Simulation summary

Crystal & Symmetry & System & Functional & Remark & γ$_{surf}$ [J/m²] \\
\hline
B$_{2}$Te$_{5}$(100) slab & No. 87 & 16.0 Å slab & GGA-PBEsol & doubtful: it includes the strain energy of another functional's geometry & 0.26 \\
Cu$_{4}$Ni(100) slab & No. 12 & 7.1 Å slab & MACE-MPA-0 (machine-learned potential) & - & 1.63 \\
ZrTiO4 & Pmc21 & (110) surface, 10.8 Å film & RPBE & doubtful: it includes the strain energy of another functional's geometry & 0.34 \\
wurtzite InN & P63mc & (10-10) surface, 12.4 Å film & GGA-PBE & - & 1.19 \\
Ga$_{2}$CoRu(110) slab & No. 123 & 4.1 Å slab & DFT-LDA & - & 2.13 \\
w-BN(11-20) slab & No. 186 & 11.5 Å slab & non-SCC DFTB+LJ (tight binding) & - & 1.49 \\
ordered Hf$_{0.25}$Zr$_{0.75}$N(11-20) slab & No. 187 & 4.7 Å slab & vdW-DF & doubtful: it includes the strain energy of another functional's geometry & 2.56 \\
Heusler MnRh2Ge & Fm-3m & (110) surface, 6.4 Å film & PW91 & doubtful: it includes the strain energy of another functional's geometry & 1.45 \\